Calculated properties

With PBEsol, we obtain for the (10-10) surface of Sn2NiF6 (P-3) (20.3 Å film) a highest spin magnetic moment among all atomic sites of 1.652 μ_B.

Calculations on a neutral Sn vacancy in Ti5Ga2Sn (Fmmm) (32-atom cell, from the pure elements) with HSE06 (remark: doubtful: it includes the strain energy of another functional's geometry) yield a formation energy of 3.3 eV.